Ni₃Au₃Sn₂ (R3̄m, No. 166), under biaxial strain of +1% in the (101̄0) plane by r2SCAN+rVV10 → density of states within about 0.2 eV of the Fermi level 0.444 states/eV per atom
Re₃Ru₅ (Pmm2, No. 25) by revPBE → density of states within about 0.2 eV of the Fermi level 0.756 states/eV per atom
epsilon-W₂C, under biaxial strain of -1.5% in the (0001) plane by rSCAN → density of states within about 0.2 eV of the Fermi level 0.558 states/eV per atom, energy relative to the unstrained cell 9.084 meV/atom, mean in-plane stress, positive in tension -7.739 GPa
TiSnS₂Se₂, sheet by DFT-PBE → density of states within about 0.2 eV of the Fermi level 0.170 states/eV per atom
Ti₃Hf₂C₂N₃ (Imm2, No. 44), under biaxial strain of -1% in the (001) plane by DFT-PBEsol → density of states within about 0.2 eV of the Fermi level 0.347 states/eV per atom
Ti₂IrRuSi₄ (Pm, No. 6) by DFT-PBEsol → density of states within about 0.2 eV of the Fermi level 0.607 states/eV per atom
Sc₄IrCuAl₂ (R3̄m, No. 166), under biaxial strain of +1% in the (0001) plane by DFT-PBE → density of states within about 0.2 eV of the Fermi level 0.607 states/eV per atom, energy relative to the unstrained cell 2.312 meV/atom, mean in-plane stress, positive in tension 2.072 GPa
MoReTe4 (Cm) by r2SCAN+rVV10 → density of states within about 0.2 eV of the Fermi level 0.403 states/eV per atom
AuCu₃In₄ (P2/m, No. 10) by DFT-PBEsol → density of states within about 0.2 eV of the Fermi level 0.412 states/eV per atom
AuCuSn2 (P-3m1) by DFT-PBE → density of states within about 0.2 eV of the Fermi level 0.321 states/eV per atom
Ti₃Ni₃Al₂ (Pm, No. 6), under biaxial strain of +2% in the (001) plane by DFT (LDA) → density of states within about 0.2 eV of the Fermi level 0.944 states/eV per atom
YTiO3 (Pm-3m) by DFT (r2SCAN) → density of states within about 0.2 eV of the Fermi level 0.381 states/eV per atom
ordered Ta₀.₅Nb₀.₅Co₃ (P4/mmm, No. 123), external pressure of 8 GPa by DFT-PBE → density of states within about 0.2 eV of the Fermi level 0.940 states/eV per atom
MgY₂NiLi (Cmmm, No. 65) by LAK → density of states within about 0.2 eV of the Fermi level 0.613 states/eV per atom
Fe₆Co (C2/m, No. 12), under biaxial strain of -0.8% in the (001) plane by DFT-PBE → density of states within about 0.2 eV of the Fermi level 0.779 states/eV per atom, spin polarisation near the Fermi level 23.65 %, largest spin moment on one atom 2.459 μB, energy relative to the unstrained cell 1.821 meV/atom, mean in-plane stress, positive in tension -2.789 GPa
PtNi₃Ge₂Si₂ (P4mm, No. 99), under biaxial strain of -1% in the (001) plane by DFT-PBE → density of states within about 0.2 eV of the Fermi level 0.322 states/eV per atom, energy relative to the unstrained cell 2.018 meV/atom, mean in-plane stress, positive in tension -2.451 GPa
SiTe₂, sheet by DFT (r2SCAN) → density of states within about 0.2 eV of the Fermi level 0.429 states/eV per atom
MnB₂ (P6/mmm, No. 191) by DFT-PBE (remark: not the ground state) → density of states within about 0.2 eV of the Fermi level 0.316 states/eV per atom, mean Fermi velocity 4.815 10⁵ m/s, spin polarisation near the Fermi level 1.19 %, largest spin moment on one atom 1.721 μB [experimental value: ordered moment 2.6 μB (for Mn, 77 K)]
TaReS2Te2 (P-6m2) by PBE+D3(BJ) → density of states within about 0.2 eV of the Fermi level 0.584 states/eV per atom
ZrNiSn (P6̄2m, No. 189), using the ZrNiAl cell parameters by DFT-PBE → density of states within about 0.2 eV of the Fermi level 0.852 states/eV per atom
Hf2WMoN4 (P4mm) by DFT-PBE → density of states within about 0.2 eV of the Fermi level 0.543 states/eV per atom
L12 Ni₃Fe (Pm3̄m, No. 221) by DFT (r2SCAN) → density of states within about 0.2 eV of the Fermi level 0.598 states/eV per atom, mean Fermi velocity 3.809 10⁵ m/s, spin polarisation near the Fermi level -56.49 %, largest spin moment on one atom 3.167 μB [experimental value: ordered moment 2.97 μB (Cu3Au type, for Fe, ordered, neutron diffraction)]
delta-Ni₅Ga₃, +1% uniaxial strain parallel to [100] by WC → density of states within about 0.2 eV of the Fermi level 0.486 states/eV per atom, energy relative to the unstrained cell 0.122 meV/atom, uniaxial stress, positive in tension 0.848 GPa
Sb₂AlP₃ (P3m1, No. 156) by DFT-PBE → density of states within about 0.2 eV of the Fermi level 0.088 states/eV per atom